First-principles data

Q: What does HSE06 (partly with r2SCAN force constants) + T-matrix and Boltzmann transport give for Al on Zn's site in ZnInGaO4 (R3m) (ordered model, charge +1, no free-carrier scattering, 1e20 defects/cm³) (remark: the same calculation in r2SCAN missed its lab check on dopants that give free carriers; the defect's scattering is probably a little low; the real, disordered material conducts heat much less well)?
A: The lattice thermal conductivity along the c axis at 300 K is 16.7 W m-1 K-1.

Task: estimate the rev-vdW-DF2 result for Rh(CH2CHCH2)3(g) + (3/2) CH3OH(g) = Rh(s) + 3 CH3CHCH2(g) + (3/2) HCHO(g) (remark: this method missed its lab check, putting depositions too far uphill).
Answer: electronic reaction energy ΔEr -0.20 eV, ΔG at 200 °C with each gas at 1 bar -2.13 eV, ΔG at 300 °C with each gas at 1 bar -2.49 eV and ΔG at 400 °C with each gas at 1 bar -2.85 eV

Task: estimate the HSE06 on r2SCAN geometries result for a Zn atom (bonded to 4 O at 1.90 to 2.12 Å) in amorphous InGaZnO_x (In/Ga/Zn molar ratio 3/2/1) (pristine structure from quench run 4) (remark: such values missed their lab check; a learned potential made the glass).
Answer: ⁶⁷Zn quadrupole coupling constant (C_Q) 26.8 MHz

Task: estimate the PBEsol on HSE06 geometries result for a Rh substitutional on Ge in rutile germania (charge +1, spin 1, about D2h symmetry, nucleus: O with 3 Ge at 1.88 to 1.91 Å, 3.45 Å from the atom with the most spin, mean of 4 alike).
Answer: isotropic hyperfine interaction with the oxygen-17 nucleus -2.23 MHz, ¹⁷O anisotropic hfi parameter (A∥ − a)/2 -0.54 MHz, ¹⁷O quadrupolar coupling constant CQ 7.79 MHz and local spin population from Voronoi analysis 0.010 electrons

Q: What does DLPNO-CCSD(T)/CBS//B3LYP-D4 plus ωB97M-V/SMD solvation give for the reaction of SiHF2(SiH3) with HOCl in water to give HCl and SiHF2(OSiH3) (undissociated species, c = 1 mol/L, pure H2O as implicit solvent only) (remark: checked against only a few measurements)?
A: The free-energy change ΔG from reactants to products at 25 °C is -473.4 kJ/mol.

Q: What does optB88-vdW on rev-vdW-DF2 geometries give for an ordered monolayer of the silanetriol C11H27NO3Si (O-H* + R-Si(OH)3 → O-Si(OH)2R* + H2O, R = 11-aminoundecyl) on (0001)-oriented alpha-quartz SiO2 substrate with 9.7 geminal surface hydroxyls per nm² (molecular coverage 3.25 nm⁻², 2 per periodic cell) (remark: this kind of calculation missed its lab check; such changes were mostly too negative; the silanes aren't cross-linked)?
A: The Φ_coated − Φ_uncoated (step in E_vac at zero band bending) is 0.36 eV.

Q: What does r2SCAN give for the recoil ejection of SiH from the surface of fully H-passivated, Si-terminated 4H-SiC(0001), one H per top Si (center-of-mass impulse on SiH along the outward normal, with its Si atom 1.49 Å below the highest atom and 3 Si-C bonds to the substrate, cell area 0.98 nm², T = 0 K) (remark: not checked against measurements)?
A: The frozen-geometry removal energy E_rem of neutral SiH is 10.27 eV.

Q: What does ωB97X-D3(BJ) give for the gas-phase protolysis Pt(CH3)CpI2 + HI → PtCpI3 + CH4?
A: The distance between the Pt and C atoms of the reacting bond in the first reactant is 2.06 Å, the Pt–C Mayer bond order in the first reactant (reacting bond) is 0.90, the q_Hirshfeld(Pt) in the first reactant is 0.41 e, the R_H–I (reacting bond in reactant 2) is 1.61 Å and the MBO(H–I) for the reacting bond in the second reactant is 0.99.

Q: What does rev-vdW-DF2 give for CH2CCHC* dissociation into CH2C* and CHC* on O-precovered Ir(111) (3.9 O/nm²) (A = 1.03 nm²) (remark: this method missed its lab check on clean surfaces' barriers)?
A: The reaction barrier measured from the adsorbed reactant is 1.44 eV, the reverse Ea relative to isolated adsorbed products is 0.90 eV and the transition-state destabilization relative to the clean surface, both energies referenced to the gas (positive = less stable) is 0.37 eV.

Q: What does PBEsol on r2SCAN geometries give for K on Ta's site in TaC (Fm-3m) (rich limits set by the pure elements or spontaneous vacancies, ignoring other compounds) (remark: not checked against measurements)?
A: The K impurity formation energy in the Ta-rich limit, referenced to bulk K is 5.93 eV and the K impurity formation energy in the C-rich limit, referenced to bulk K is 5.50 eV.

Q: What does HSE06 ΔSCF on r2SCAN geometries give for a Sc substitutional on Zr next to a Ge substitutional on Zr in baddeleyite (zirconium dioxide) (charge -1, atom: Sc with 7 O at 2.03 to 2.67 Å, part of the defect) (remark: such values missed their lab check, which had only other elements)?
A: The Sc 2p core-level binding energy shift relative to substitutional Sc on the Zr site in charge state -1 is 0.01 eV.

Q: What does HSE06 on r2SCAN geometries give for a Zn atom (bonded to 4 O; 3.46 Å from the defect) at an O vacancy (charge 0; the missing O was bonded to 1 In and 2 Ga; nearest metals In at 1.3 Å, Ga at 1.8 Å, Ga at 2.4 Å, In at 3.3 Å and Zn at 3.5 Å) in amorphous InGaZnO_x (In/Ga/Zn molar ratio 2/3/1) (remark: such values missed their lab check; a learned potential made the glass)?
A: The ⁶⁷Zn quadrupole coupling constant (C_Q) is -20.4 MHz.

Q: What does r2SCAN give for a Si substitutional on Al next to a Li substitutional on Al in aluminum nitride (charge 0, C1 symmetry, atom: the defect's Li, with 4 N as neighbours)?
A: The Einstein frequency along the stiffest axis (all other atoms fixed) is 520 cm-1, the Einstein-oscillator wavenumber ν̃_E for one atom vibrating along its second-stiffest axis in an otherwise rigid lattice is 492 cm-1 and the ν̃_E (softest axis, all other atoms fixed) is 349 cm-1.

Q: What does optB86b-vdW give for a heterobilayer of ZrSSe over PtSe2, stacked AbC CaB, with atomic planes Se, Zr, S from the bottom up in the upper layer (stacking notation starts at the bottom, capitals mark anions, common in-plane lattice imposed on the layers) (remark: not checked against measurements)?
A: The ΔV (top vacuum − bottom vacuum) is -105.2 mV.

Q: What does harmonic transition-state theory on RPBE//rev-vdW-DF2 give for the reaction Al(N(CH3)2)3* → Al(N(CH3)2)2* + N(CH3)2* on Al-terminated RuAl(100) precovered with 5.0 Cl per nm² (1.61 nm² cell) (remark: the layer rearranges into a higher form than its reference, and a lower one may exist; any barrier to entering the layer is left out; may be too fast, as any rise to the separated fragments isn't counted)?
A: The log10(sr) at 300 °C, with sr the reactive sticking coefficient without blocking by the layer is -14.1.

Task: estimate the ωB97X-D3(BJ) result for the transition state of the gas-phase abstraction B(CH3)3 + CH3 → B(CH2)(CH3)2 + CH4 (doublet path).
Answer: length of the C-H bond being cleaved 1.28 Å, MBO of the breaking C–H bond 0.56, C···H separation in the nascent bond 1.44 Å and MBO of the forming C–H bond 0.44

Task: estimate the HSE06 result for an O vacancy with one H 3.6 Å away (charge 0; as H on metal; the missing O was bonded to 2 Ga and 1 Zn; the metals nearest to the vacant site are Ga at 1.6 Å, Ga at 1.8 Å, Zn at 2.1 Å, Ga at 3.2 Å and Ga at 3.3 Å) in amorphous Ga-Zn-O with Ga:Zn = 2:1 (remark: not checked against measurements; a learned potential made the glass).
Answer: energy relative to the average of the states with one more and one fewer electron (positive means this form is never stable) 1.12 eV

Q: What does ωB97M-V/SMD//B3LYP-D4 give for Si-Ge bond oxidation in an aqueous medium with HO2⁻ as the oxidant (SiGe represented by a SiH2(GeH3)-GeH3 cluster) (non-concerted oxidation, 1 mol dm⁻³ etchant, no further explicit water molecules) (remark: this method missed its lab check; with so few waters the separated reactants lie too high, so the etchant seems too reactive)?
A: The relative electronic energy of the pre-reactive complex (separated reactants set to zero) is -11.9 kJ/mol, the electronic energy of INT (adduct) relative to infinitely separated reactants is -55.4 kJ/mol, the TS2 electronic energy relative to the reactant asymptote, concerted Ge-O formation with Si-Ge and O-O cleavage is -20.2 kJ/mol and the electronic energy of the product complex relative to the isolated reactants is -473.1 kJ/mol.

Q: What does HSE06 on r2SCAN geometries give for a Zn atom (bonded to 4 O; 3.10 Å from the defect) at an O vacancy (charge +2; the missing O was bonded to 1 In and 3 Zn; nearest metals Zn at 2.2 Å, Zn at 2.4 Å, Zn at 2.4 Å, In at 2.6 Å and Zn at 3.1 Å) in amorphous In-Zn-O with In:Zn = 1:3 (remark: such values missed their lab check; a learned potential made the glass; the sign means little, as η is near 1)?
A: The ⁶⁷Zn quadrupole coupling constant (C_Q) is -21.4 MHz.

Q: What does r2SCAN on r2SCAN+rVV10 geometries give for a C atom (bonded to N and 3 C; C-N 1.47 Å, C-C 1.53 Å) of intact adsorbed Mo(NtBu)2(NMe2)2 on Ru(0001) (clean surface) (θ = 0.63 nm⁻²) (remark: partly dissociated, with a bond stretched by over 18%)?
A: The ground-state Bader charge of C is 0.43 e, the Bader charge of C with the core hole (hole charge included) is -0.66 e and the increase in the adsorbate's Bader electron population with the core hole (an overestimate of the charge transfer) is 0.68.

Task: estimate the r2SCAN + T-matrix and Boltzmann transport result for As at an interstitial site in β-gallium(III) oxide (C2/m) (defect charge +5, conc. 1E20 cm-3, w/o free-carrier scattering, directional avg.) (remark: this method missed its lab check on dopants that give free carriers; the defect's scattering is probably a little low).
Answer: lattice thermal conductivity at 300 K with defect scattering from force-constant changes only (defect mass neglected) 11.6 W m-1 K-1

Task: estimate the HSE06 on r2SCAN geometries result for a Zn atom (bonded to 4 O; 3.22 Å from the defect) at interstitial H (charge +1; as a hydroxyl; nearest metals Zn at 2.4 Å, Zn at 2.5 Å, Zn at 2.6 Å, Ga at 2.9 Å and Zn at 3.2 Å) in amorphous InGaZnO_x (In/Ga/Zn molar ratio 2/1/3) (remark: such values missed their lab check; a learned potential made the glass; includes a lasting rearrangement of the glass).
Answer: ⁶⁷Zn quadrupole coupling constant (C_Q) 19.7 MHz

Q: What does r2SCAN on r2SCAN+rVV10 geometries give for the reaction Si-N + HBr → Si-Br + H-N of one molecule with one Si-N bond in silicon-rich amorphous SiN:H containing 13 at.% hydrogen (modeled as Si52N56H16) (one bond picked for low ETS, r = 1.78 Å, attacked Si coordination: 3 N + 1 Si, leaving N coordination: 3 Si at 103°/113° to the bond) (remark: barely checked against measurements; the glass is a bond-switching model; probably about 0.2 eV too low, to judge by coupled cluster on molecules; next to no barrier is left with zero-point energy; the attacked bond doesn't fully break)?
A: The activation energy relative to the molecule's lowest-energy state next to the bond is 0.06 eV.

Q: What does r2SCAN with a full core hole give for the O atom (of those within 4 Å) whose 1s level changes most at an O vacancy (charge 0) in amorphous Ga-Zn-O with Ga:Zn = 1:1 (remark: such values missed their lab check; a learned potential made the glass; some sites include a lasting rearrangement of the glass)?
A: The mean O K-edge absorption onset over 32 sites (cross-section threshold 0.25 Mb, 1 eV broadening, calibrated to the measured ZnO peak) is 532.26 eV, the minimum O K-edge absorption onset over 32 sites (cross-section threshold 0.25 Mb, 1 eV broadening, calibrated to the measured ZnO peak) is 531.30 eV, the max E_onset of the O K edge (32 sites, σ_abs = 0.25 Mb, broadening 1 eV, aligned to exp. ZnO peak) is 532.96 eV, the site-to-site variation in the oxygen K-edge onset (1σ, 32 sites) is 0.39 eV, the O K-edge XANES onset at 0.25 Mb (mean of the 10 sites with 2 Ga and 1 Zn nearest neighbours, broadened by 1 eV, energy scale aligned to the measured ZnO peak) is 532.28 eV and the O K-edge XANES onset at 0.25 Mb (mean of the 6 sites with 2 Ga and 2 Zn nearest neighbours, broadened by 1 eV, energy scale aligned to the measured ZnO peak) is 532.50 eV.